DFT results

Within r²SCAN, the Ga_{Zn}–Vac_{Zn} center in ZnGaInO4 (P2/m, #10) (with its cations ordered, in its lowest form at each charge) (remark: not checked against measurements) is found to have a charge-state -1 relaxation volume, Fermi level pinned to the valence band edge of -4.0 Å³, a relaxation volume for q = -1, EF at the CBM of -7.2 Å³, a linear strain dependence of the formation energy under in-plane biaxial tension on (001), defect charge -1, Fermi level pinned at the valence band edge of -33 meV/% and a dE^f/dε under [100] uniaxial tension, charge state -1, EF = EV of -3 meV/%.
Within ωB97M-V//r2SCAN+rVV10, the reaction Al* + BF3(g) → [1 B in Al's place]* + AlF3(g) at a top Al atom (originally bonded to 3 O) on clean α-Al2O3(0001) (1.37 nm² cell) (remark: not checked against measurements) is found to have a calculated reaction energy of the conversion reaction of -0.44 eV.
Within r2SCAN+rVV10, the reaction Ru(tmm)(CO)3 → Ru(tmm)(CO)2* + CO (Ru(tmm)(CO)3 = tricarbonyl(trimethylenemethane)ruthenium) at a full inhibitor layer of 2,2,6,6-tetramethyl-3,5-heptanedione (enol) (bound by Hthd + NH2* → C11H19O2* + NH3; 1.7 per nm²) on amorphous Si3N4 with 4.3 NH2 and 4.3 NH per nm² (1.16 nm² cell) (remark: not checked against measurements; from a constrained structure, not a true saddle; its edge-sharing tetrahedra may be unusually reactive; one patch of a glass that a learned potential made; the slab has a lower form) is found to have a ΔE‡ relative to the separated reactants of 4.60 eV, an energy barrier with respect to the adsorbed state of 5.12 eV and a change in transition-state energy on inhibition, inhibited minus uninhibited, most favourable site on each surface of 3.68 eV.
CH2CHCHCH2 adsorbed on the Mo (110) facet was studied in rev-vdW-DF2, where its nearest-neighbour C_ads–Mo_surf distance equals 2.19 Å, its nearest-neighbour H_ads–Mo_surf distance equals 2.00 Å, its r_max(C–H), adsorbate-internal bonds equals 1.16 Å and its maximum C-C bond length within the adsorbate equals 1.49 Å.
the gas-phase dissociation ReS2 → ReS + S was studied in CCSD(T)//ωB97X-D3(BJ) (remark: not checked against measurements; some of this molecule's thresholds have a large triples correction; a ground state's spin is unsure), where its BDE(0 K) equals 5.07 eV.
a stack of two MoSSe monolayers with opposing dipoles (S-Mo-Se/Se-Mo-S) in the AbA BcB arrangement (sites lettered from the bottom, anions in capitals, doped by two symmetric gates, carriers at 300 K, atoms held fixed, steps are vacuum above minus below, each extrapolated to the plane midway between the outermost atoms) was studied in LDA (remark: the same calculation in r2SCAN+rVV10 missed its lab check), where its potential step ΔV at 3×10¹³ cm⁻² electron doping equals -26.9 mV.
A Zn atom (bonded to 4 O; 3.90 Å from the defect) at an O vacancy holding two H (charge +2; as one H on metal and a hydroxyl; the missing O was bonded to 1 In, 1 Ga and 2 Zn; nearest metals In at 2.0 Å, Zn at 2.2 Å, Zn at 2.4 Å, Ga at 2.6 Å and Zn at 3.5 Å) in In-Ga-Zn oxide (amorphous, 1:1:2 metal atomic ratio) was studied in HSE06 on r2SCAN geometries (remark: such values missed their lab check; a learned potential made the glass; includes a lasting rearrangement of the glass), where its ⁶⁷Zn C_Q equals 11.3 MHz.
Within HSE06-D3(BJ)//r2SCAN+rVV10, the reaction O-[C3H9Si]* + Hf(OtBu)4 → O-Hf(OtBu)3* + [C3H9Si]OtBu (Hf(OtBu)4 = tetrakis(tert-butoxo)hafnium) at a full inhibitor layer of (dimethylamino)trimethylsilane (bound by SiMe3(NMe2) + H* → SiC3H9* + C2H7N; 2.5 per nm²), less one molecule per cell, on amorphous HfO2 with 6.7 OH/nm² (1.19 nm² cell) (remark: not checked against measurements; an unconfirmed saddle; one patch of a glass that a learned potential made) is found to have a ΔE‡ relative to the separated reactants of 0.64 eV.